[r2SCAN] Al11TlMg17 (Cm): bulk modulus = 53 GPa
[r2SCAN+rVV10] NiSi3P4 (I-42m): bulk modulus = 118 GPa
[r2SCAN+U] ordered Ba0.125Sr0.875CuF4 (I422): bulk modulus = 71 GPa
[r2SCAN] SnAu2F8 (C2/m): bulk modulus = 16 GPa
[PBEsol] RuPt15Si8 (F-43m): bulk modulus = 236 GPa
[r2SCAN] ordered Ba2.5Sr0.5Ir2O9 (C2): bulk modulus = 80 GPa
[r2SCAN] Mg3Si2 (P4/mbm): bulk modulus = 64 GPa
[r2SCAN+rVV10] GeSbTe3 (R-3): bulk modulus = 25 GPa
[r2SCAN+rVV10] Pb4Sn11VTe16 (Cm): bulk modulus = 37 GPa
[r2SCAN+rVV10] BiTlNa (Pnma): bulk modulus = 23 GPa
[r2SCAN] Cr2CeBa3O9 (P-3m1): bulk modulus = 153 GPa
[r2SCAN] AlGa14CuO24 (P1): bulk modulus = 181 GPa